Calculated properties

At the r2SCAN+rVV10 level, La- and P-codoped o-HfO₂ (Pca2₁), La at 3.12% and P at 3.12% of the cation sublattice (stress-free, one quasi-random Hf30LaPO64 cell) (remark: not checked against measurements) shows a one third of the trace of the optical dielectric tensor of 4.66.

At the r2SCAN+rVV10 level, the band of the Al-O stretch of OH bonded to Al and Zn (mixed with the Al-O stretch of OH bonded to Al and In; one mode per cell) at the reacting site after the step O-AlCl2* + H2O → O-AlCl(OH)* + HCl (earlier: AlCl3 monomer binds at O-H and loses Cl as HCl) on amorphous InGaZnO4 with 6.9 OH per nm² (1.2 nm² cell) (remark: such values missed their lab check in r2SCAN+rVV10; one small patch, and a learned potential made the glass; noisy force constants; the product may have lower forms) shows a vibrational frequency in the harmonic approximation of 673 cm⁻¹.

At the r2SCAN ΔSCF on r2SCAN+rVV10 geometries level, a C atom (in CO; bonded to O, and to 4 Cu of the surface) of reacted W(CO)6 (split into C5O5W (on Cu) and CO (on Cu)) on uncovered (100) face of copper (coverage 0.99 per nm²) (remark: its lab check passed, but had no case like this; other products may be lower) shows a C 1s core-level binding energy relative to EF (calibrated against one experimental peak) of 285.39 eV.

According to RPBE on r2SCAN geometries, yttrium diffusing by the vacancy mechanism in Si3 Ti5 in P6₃/mcm (on Ti's site, paired with a vacancy of Ti) (remark: not checked against measurements) has a solute–vacancy binding energy (positive = attractive) of 0.04 eV.

At the ωB97M-V/SMD//B3LYP-D4 level, the aqueous cleavage of the Si-O bond of SiF3-OTi(OH)3 (a cluster model of a silicate of Ti) by HF (3 further explicit waters, etchant at 1 mol/L, associative path) (remark: this method missed its lab check; the change with temperature is unreliable; the metal has fewer neighbors than in many solids, so may react far more easily than its film; the metal may hold too few waters; forms with a further bridge, which can be much lower, were left out) shows an activation free energy at 80 °C (largest rise from the reactants or any earlier minimum) of 47.9 kJ mol⁻¹ and a log10 of the reaction rate per bond in 1/s from the Eyring equation at 80 °C with 1 M etchant of 5.8.

According to LAK with a full core hole on r2SCAN geometries, an O atom (neighbours Ga at 1.92 Å (which has 4 O), Zn at 1.97 Å (4 O), Zn at 1.99 Å (4 O), Zn at 2.05 Å (4 O); 2.48 Å from the defect) at an O vacancy (charge +2; the missing O was bonded to 1 In and 3 Zn; nearest metals Zn at 2.0 Å, Zn at 2.0 Å, Zn at 2.3 Å, In at 2.4 Å and In at 3.3 Å) in amorphous In-Ga-Zn oxide (In:Ga:Zn = 1:1:2) (remark: such values missed their lab check; a learned potential made the glass; includes a lasting rearrangement of the glass) has an O K-edge absorption onset shift relative to the same atom without the defect of -0.19 eV and an O K-edge XANES centroid shift (same atom, with defect minus without) of -0.24 eV.

According to transition-state theory on HSE06-D3(BJ)//r2SCAN+rVV10 with a ωB97M-V cluster correction, the etch step (*Si)2(*SiBr)SiBr + H(g) → (*Si)(*SiBr)SiHBr + *Si• (H• breaking the Si-Si back bond) on Si(100)-(2×1), with one Br on each dimer atom (1.18 nm² cell) (remark: r2SCAN+rVV10 missed its lab check on barriers; semilocal DFT tends to lower or remove radicals' barriers; the saddle may be that of another motion) has a log10 of the reaction rate per free site (s⁻¹) from the gas at 1 Torr and 25 °C of 3.4, a log10 of the reaction rate per free site (s⁻¹) from the gas at 1 Torr and 250 °C of 4.2 and a log10 of the reaction rate per free site (s⁻¹) from the gas at 1 Torr and 600 °C of 4.6.

At the r2SCAN on PBEsol geometries level, randomly distributed Ti_Rh substitutional defects in Rh in Fm3̄m (2.9 per 100 lattice sites) shows a Fermi-level DOS per atom of 1.1 states/(eV atom).

At the RPBE//rev-vdW-DF2 level, the reaction Al(N(CH3)2)3* → Al(N(CH3)2)2* + N(CH3)2* on Al/Sc-terminated Al3Sc(111) precovered with 2.5 (Cp) per nm² (2.03 nm² cell) (remark: the surface itself rearranges) shows a transition-state energy relative to the gas-phase reactant of 2.20 eV and a ΔΔE_TS (covered − clean, each vs. gas phase) of 1.95 eV.

At the LAK with a full core hole on r2SCAN geometries level, an O atom (neighbours Ga at 1.83 Å (which has 4 O), Zn at 1.89 Å (5 O), In at 2.16 Å (5 O); 2.97 Å from the defect) at an O vacancy (charge 0; the missing O was bonded to 2 In and 1 Ga; nearest metals Ga at 1.5 Å, In at 2.4 Å, In at 2.5 Å, Zn at 2.9 Å and Ga at 2.9 Å) in amorphous indium gallium zinc oxide with an atomic ratio of In:Ga:Zn = 2:3:1 (1 eV broadening, energy scale calibrated to ZnO's measured peak) (remark: not checked against measurements; a learned potential made the glass) shows a σ_peak (O K-edge absorption, 1st of 4 peaks) of 0.98 Mb, an oxygen K-edge photoabsorption cross section at peak 2 of 4 of 1.00 Mb, a photoabsorption cross-section σ at the 3rd of 4 O K-edge peaks of 0.72 Mb and a maximum cross-section of the 4th of 4 peaks in the O K-edge absorption spectrum of 0.54 Mb.

According to optB86b-vdW on r2SCAN geometries, Zn solute in N5 Ta4 in I4/m (rich limits set by the pure elements or spontaneous vacancies, ignoring other compounds) (remark: not checked against measurements) has an activation energy for interstitial diffusion at equilibrium under Ta-rich conditions, referenced to the most stable site of 5.55 eV and an activation energy for interstitial diffusion at equilibrium under N-rich conditions, referenced to the most stable site of 6.83 eV.

At the r2SCAN+rVV10 level, the band of the bend of OH bonded to Hf and Si (one mode per cell) at the reacting site after the step O-H* + Hf(NEtMe)4 → O-Hf(NEtMe)3* + HNEtMe on α-cristobalite SiO₂(101) with a single-silanol density of 4.9 nm⁻² (1.6 nm² cell) (remark: the product may have lower forms) shows a relative weight of the specified vibration in the band of 79 %.

At the r2SCAN level, the Si-H pair (Si on Mo's site and interstitial H) in Mo in Im-3m (108-site supercell, 1.83 Å apart, sharing 2 host neighbours, H beside 3 Mo) (remark: not checked against measurements) shows a binding energy Eb (positive values indicate an attractive interaction) of -0.190 eV.

At the r2SCAN level, an O atom (bonded to 3 In and 1 Zn; 3.26 Å from the defect) at an O vacancy holding one H (charge -1; as H on metal; the missing O was bonded to 3 In and 1 Zn; nearest metals Zn at 1.7 Å, In at 1.9 Å, In at 2.7 Å, Zn at 3.1 Å and In at 3.2 Å) in amorphous In-Ga-Zn oxide (In:Ga:Zn = 5:1:6) (remark: such values missed their lab check; a learned potential made the glass; metals trap two of the electrons, and in HSE06 such forms are almost never as stable as charge +1) shows a ¹⁷O QCC (C_Q) of -1.73 MHz and a quadrupole asymmetry parameter η of 0.87.

According to DD-r2SCAN, the Ruᵢ defect in 4H-SiC (net spin 0 μB at charge +2 and 1 μB at charge +1) has a total mass-weighted distortion ΔQ (+2/+1) of 1.03 amu^½ Å and a maximum displacement of any atom between the q = +2 and q = +1 geometries of 0.09 Å.

According to r2SCAN, a Zn atom (bonded to 4 O; 3.79 Å from the defect) at an O vacancy holding two H (charge 0; as two H on metals; the missing O was bonded to 2 Ga and 1 Zn; nearest metals Zn at 1.7 Å, Ga at 2.3 Å, Ga at 2.3 Å, Zn at 3.4 Å and Ga at 3.4 Å) in amorphous ternary oxide containing gallium and zinc in a mole ratio of 1 to 2 (remark: not checked against measurements; a learned potential made the glass; with the core hole its sign may differ) has an initial-state Zn 1s binding energy relative to the average for zinc in the defect-free film of 0.44 eV and an initial-state Zn 1s core-level shift (CLS) from the same atom's binding energy in the pristine structure of 0.00 eV.